Ag1 At1 (Fm-3m, No. 225); r2SCAN+rVV10; magnetic moment: 0.00 μB per atom
F2 O3 P4 Si2 (C2, No. 5); r2SCAN+rVV10; magnetic moment: 0.00 μB per atom
α-MnSe; r2SCAN+rVV10; magnetic moment: 0.00 μB per atom
Au1 S1 Tl1 (Pmma, No. 51); r2SCAN+rVV10; magnetic moment: 0.00 μB per atom
NaZr2N3 (C2/m); DFT (r2SCAN); magnetic moment: 0.00 μB per atom
Pt1 Re1 W1 (Ama2, No. 40); DFT (r2SCAN); magnetic moment: 0.00 μB per atom
Al1 B2 Ga1 O6 (R-3, No. 148); DFT (r2SCAN); magnetic moment: 0.00 μB per atom
Sb2 Sr1 Zn1 (P4/nmm, No. 129); DFT (r2SCAN); magnetic moment: 0.00 μB per atom
Cl10 K7 Na3 (R-3m, No. 166); DFT (r2SCAN); magnetic moment: 0.00 μB per atom
La1 Pd1 Sn1 (P63mc, No. 186); DFT (r2SCAN); magnetic moment: 0.00 μB per atom
Au1 Li2 Pt1 (Imm2, No. 44); DFT (r2SCAN); magnetic moment: 0.00 μB per atom
Ca2 Pd1 (Pnma, No. 62); DFT (r2SCAN); magnetic moment: 0.00 μB per atom
Sc2NF2 (P-3m1); r2SCAN+rVV10; magnetic moment: 0.00 μB per atom
Bi2 Li3 Y1 (P-3m1, No. 164); r2SCAN+rVV10; magnetic moment: 0.00 μB per atom
RuMo2Se4 (P-1); DFT (r2SCAN); magnetic moment: 0.00 μB per atom
H1 I1 Sr1 (Pnma, No. 62); r2SCAN+rVV10; magnetic moment: 0.00 μB per atom
Cs1 O2 Sb1 (P21/m, No. 11); HSE06+D3; magnetic moment: 0.00 μB per atom
K1 S4 Sn2 (C2/m, No. 12); DFT (r2SCAN); magnetic moment: 0.00 μB per atom
Ca1 Ra2 Si1 (P4/nmm, No. 129); DFT (r2SCAN); magnetic moment: 0.00 μB per atom
tetragonal CsPb2Br5 (I4/mcm, No. 140); r2SCAN+rVV10; magnetic moment: 0.00 μB per atom
Ag2 Cl1 Cs2 (P4/mmm, No. 123); r2SCAN+rVV10; magnetic moment: 0.00 μB per atom
Al4 Cr1 H5 O10 (Cm, No. 8); DFT (r2SCAN); magnetic moment: 0.00 μB per atom
Pt7Cu2AgAlO2 (R3m); r2SCAN+rVV10 (remark: the magnetic order is undecided); magnetic moment: 0.01 μB per atom
half-Heusler MgAgAs; r2SCAN+rVV10; magnetic moment: 0.00 μB per atom
Bi1 Br2 I1 (C2/m, No. 12); r2SCAN+D4; magnetic moment: 0.00 μB per atom
Ca3 Cl2 Cu2 O4 (I4/mmm, No. 139); optB86b-vdW; magnetic moment: 0.00 μB per atom
Ni1 Po2 (P-3m1, No. 164); r2SCAN+rVV10; magnetic moment: 0.00 μB per atom
Fe1 Os1 Ru4 (P-6m2, No. 187); DFT (r2SCAN); magnetic moment: 0.00 μB per atom
As1 O8 P1 Sb2 (P-1, No. 2); DFT (r2SCAN); magnetic moment: 0.00 μB per atom
B4 Mo1 Ti1 (P6/mmm, No. 191); DFT (PBEsol); magnetic moment: 0.00 μB per atom
Hg1 Te1 (P3221, No. 154); r2SCAN+D4; magnetic moment: 0.00 μB per atom
Ca1 Ga2 O2 Se2 (P-3m1, No. 164); r2SCAN+rVV10; magnetic moment: 0.00 μB per atom